Computed values

* PdTe2 (palladium ditelluride) (Pnma, orthorhombic): PBEsol mass density 8.24 g cm⁻³, energy relative to competing phases 23 meV per atom, total DOS at the Fermi energy 0.44 per eV per atom [lab value: PdTe2 (CdI2 type, P-3m1): density = 8.29 g/cm³ (polycrystal)]
* Ca2Rh3In (R-3m, rhombohedral): a learned potential, harmonic, on a structure that the potential relaxed and DFT didn't lowest Γ-point optical phonon frequency from a machine-learned potential (negative if imaginary) 83 cm⁻¹, ω_max(Γ) (MLIP, no LO-TO splitting) 264 cm⁻¹, lowest cell-doubling zone-boundary phonon frequency (MLIP, imaginary modes shown as negative) 64 cm⁻¹, largest imaginary phonon frequency from a machine-learning potential (given as negative, 0 if none) 0 cm⁻¹, upper limit of the phonon spectrum predicted by an ML potential 264 cm⁻¹, ⟨ω_ph⟩ (ML potential) 143 cm⁻¹
* HgBeTe2 (Pna2_1, orthorhombic): r2SCAN+rVV10 K_0 51 GPa
* ZnH2 (P42/mnm), carriers: electrons: PBEsol, with HSE06's band energies electron mobility μ_e along the most favorable axis, from full electron–phonon matrix elements 1400 cm² V⁻¹ s⁻¹, in-plane (basal) mobility of electrons in a uniaxial crystal 690 cm² V⁻¹ s⁻¹, electron mobility μ_n parallel to c (tetragonal, trigonal or hexagonal symmetry) 1400 cm² V⁻¹ s⁻¹, product of the electron mobility and the 3/2 power of the relative DOS effective mass 390 cm² V⁻¹ s⁻¹, electron momentum relaxation time 150 fs, magnitude of the Seebeck coefficient at an electron concentration of 10¹⁸ cm⁻³ in that model 370 uV/K
* PdAg3H (P4/mmm, tetragonal): r2SCAN formation energy from the elements -0.01 eV atom⁻¹
* Ag3Br (I4/mmm): rev-vdW-DF2 magnetic moment per atom 0.00 μ_B/atom
* TiSBr (Pmmn, orthorhombic): r2SCAN+rVV10 solar-weighted absorptance of a planar surface 67 %, luminous transmittance in daylight (10 nm film) 63 %, localized surface plasmon resonance quality factor −ε_1/ε_2 at 633 nm 0.00, reflectivity R(λ = 633 nm) 20 %
* Zn3GeAs2Se2 (P-4m2, tetragonal), temperature: 300: r2SCAN+rVV10 maximum directional lattice thermal conductivity at 300 K from the Boltzmann transport equation with r2SCAN 17.00 W/mK, lattice contribution to the thermal conductivity at 300 K (directional average, single isotope per element, r2SCAN + BTE) 15.94 W/mK, 4-phonon to total scattering rate ratio for heat-carrying modes (phonon BTE, r2SCAN, 300 K) 12.1 %, mean free path above which phonons carry half of the heat at 300 K (Boltzmann transport, r²SCAN) 145.7 nm, lattice thermal conductivity along the a axis at 300 K from the Boltzmann transport equation with r2SCAN 17.00 W/mK, lattice thermal conductivity along the b axis at 300 K (BTE, r2SCAN) 17.00 W/mK
* Hg5CdS6 (Cm, monoclinic): HSE06 atomic volume 25.9 Å³ per atom
* AlVO4 (aluminum vanadate) (P-1, triclinic): r2SCAN K_0 122 GPa
* Ga4Al2P4S3 (Pmn2_1, orthorhombic): r2SCANh atomic volume 21.0 Å³ per atom
* Na2AgAl4Si2 (I4/mmm, tetragonal): r2SCAN modulus of elasticity in shear 34 GPa, Young modulus 83 GPa
* AgRhSe2 (R3m, rhombohedral): r2SCAN+rVV10 magnetic moment per atom 0.00 μ_B/atom
* Mg3GaN (Pm-3m, cubic): r2SCAN r2SCAN resistivity of a square wire of width 8 nm at 300 K, including any spin-orbit correction 29.2 micro-ohm cm, Drude momentum relaxation time of electrons at 300 K in r2SCAN, with any spin-orbit coupling correction included 14.6 fs, Ziman resistivity ρ_e-ph at T = 77 K (r²SCAN plus SOC correction, if any) 1.64 micro-ohm cm, plasma frequency ω_p (r²SCAN, with any spin-orbit correction) 5.01 eV, phonon-limited TCR at 300 K 0.396 % per K, r2SCAN electrical resistivity anisotropy ratio (max/min, including any SOC correction) 1.00
* perovskite potassium copper fluoride (I4/mcm, tetragonal): r2SCAN modulus of elasticity in shear 31 GPa, Young modulus 81 GPa
* Y2MnTe7 (Cmcm, orthorhombic): r2SCAN+rVV10 mass density 6.15 g cm⁻³, energy relative to competing phases 6 meV per atom, cohesive energy 3.94 eV atom⁻¹, total DOS at the Fermi energy 0.15 per eV per atom
* Pt(SO4)2 (platinum(IV) sulfate) (C2/m, monoclinic): Boltzmann equation in r2SCAN+rVV10 coherence fraction κ_C/(κ_P + κ_C) at 300 K from r2SCAN BTE calculations 3.27 %, ratio of κ_L in the most conductive direction to that in the least conductive at 300 K (Boltzmann transport, r²SCAN) 20.87, 300 K lattice thermal conductivity (LTC) in the lowest-κ direction from r2SCAN Boltzmann transport calculations 0.64 W/mK, r2SCAN BTE mode-averaged phonon linewidth normalized by frequency at 300 K 1.84 %, mean phonon thermal conductivity κ_ph at 300 K calculated using r2SCAN with van der Waals corrections 5.1 W/mK
* (01-14) Ni4Be5Si2 surface (P-3m1, trigonal), no spin: PBEsol E_vac − E_F 5.12 eV
* LaSc2IrTe6 (Cmc21): HSE06 magnetic moment per atom 0.00 μ_B/atom
* MgAuSb (I-4c2, tetragonal): r2SCAN+rVV10 atomic volume 21.8 Å³ per atom
* ordered K1.5Na0.5MgSiO4 (P-4, tetragonal): r2SCAN+rVV10 mass density 2.81 g cm⁻³, energy relative to competing phases 18 meV per atom, cohesive energy 5.19 eV atom⁻¹
* ordered Mg0.25Cd0.5Zn0.25Sb (Pc, monoclinic), temperature: 600, bands: hse06, carriers: holes, doping: 19: strained cells' stresses (r2SCAN) P-wave modulus (AMSET input) 77 GPa
* (31-1) Nb2V2C3 surface (C2/m, monoclinic): r2SCAN E_vac − E_F 3.96 eV
* Nb4C3N (R-3m, rhombohedral): isotropic Eliashberg theory in PBEsol isotropic Migdal–Eliashberg critical temperature 16.3 K